{"compound": "shorted parallel-plate capacitor made of (0001)-oriented WZ Al0.86Sc0.14N and (111)-oriented, nitrogen-terminated VN electrodes", "system": "rock-salt VN strained to fit a film 8 cation layers thick, ordered alloy with the less common cation in zigzag chains, sharp interfaces, single domain, polarized away from the interface in question", "method": "r2SCAN+rVV10", "remark": "not checked against measurements; an electrode reconstructed", "number of contacts from film Sc to electrode V, normalized by interface area [per nm²]": 3.3, "minimum Sc(film)–V(electrode) interatomic distance d_min [angstrom]": 3.05, "average Sc(film)–V(electrode) bond length [angstrom]": 3.45}